First-principles data

Crystal	Space group	Case	Functional	Result
YScPd4Sn2	R-3m	Sb substituting for Sn, 1 in 8	DFT (r2SCAN)	D(E) averaged from about 0.4 eV below to about 0.4 eV above E$_{F}$ 0.453 states/eV per atom
Ni5 Pt3	C2/m, No. 12	Fe substitutional on Ni (next to 9 Ni and 3 Pt), 1 in every 15 substituted	DFT (PBEsol)	D(E) averaged from about 0.4 eV below to about 0.4 eV above E$_{F}$ 1.365 states/eV per atom; degree of spin polarisation around E$_{F}$ -46.52 %; total magnetic moment per cell 14.7 Bohr magnetons; maximum site-projected spin moment 2.934 Bohr magnetons
copper (Cu)	-	substitutional Mn dopant, 3.7% Mn substitution	DFT (r2SCAN)	D(E) averaged from about 0.4 eV below to about 0.4 eV above E$_{F}$ 0.283 states/eV per atom; degree of spin polarisation around E$_{F}$ -7.19 %; total magnetic moment per cell 4.636 Bohr magnetons; maximum site-projected spin moment 3.983 Bohr magnetons
C3 Cr2 La2	C2/m, No. 12	neutral interstitial H atom, cell size N$_{atoms}$ = 28	hybrid DFT (HSE06)	D(E) averaged from about 0.4 eV below to about 0.4 eV above E$_{F}$ 0.447 states/eV per atom
ZrTaCo4	F-43m	-	GAM	D(E) averaged from about 0.4 eV below to about 0.4 eV above E$_{F}$ 1.548 states/eV per atom; degree of spin polarisation around E$_{F}$ -27.82 %; maximum site-projected spin moment 1.331 Bohr magnetons
W2MoGe3Si3	Fmm2	Ga substituting for Si (next to 1 Ge, 4 Mo, 4 Si and 1 W), 1 in 12	DFT (r2SCAN)	D(E) averaged from about 0.4 eV below to about 0.4 eV above E$_{F}$ 0.199 states/eV per atom
Ba3 Li1 O9 Ru2	P$\bar{3}$m1, No. 164	-	hybrid DFT (HSE06)	D(E) averaged from about 0.4 eV below to about 0.4 eV above E$_{F}$ 0.452 states/eV per atom
La2 Pd5 Zn2	P4/mmm, No. 123	-	hybrid DFT (HSE06)	D(E) averaged from about 0.4 eV below to about 0.4 eV above E$_{F}$ 0.383 states/eV per atom